DFT results

r²SCAN predicts that the point defect Al_In in InLuO₃ (Pnma) (1 of 8 replaced) has a unit-cell parameter a of 5.688 angstrom, a b-axis lattice constant of 8.049 angstrom, a lattice constant c of 5.360 angstrom, a mean dopant–neighbour distance over the 6 closest atoms of 1.971 angstrom and a ΔV_atom/V_atom of -2.669 %. TM gives the point defect Sn_Bi (12-fold site) in Ba₅Bi₂O₂ (P4/mmm) (1 of 8 replaced) a computed E_LUMO − E_HOMO of 0.000 eV. r²SCAN gives Ca₃CuMgSe₅ (Imm2) an electronic DOS in a window of about ±0.4 eV centered on the Fermi energy of 0.413 states/eV per atom. HSE gives the point defect Cl_O (next to 1 H and 1 Se) in HKO₃Se (P-1) (1 of 12 replaced) a computed largest energy gap near the Fermi level of 2.444 eV, a computed E_LUMO − E_HOMO of 2.444 eV, a net spin magnetisation per cell of 1 μ_B and a maximum local spin moment of 0.257 μ_B.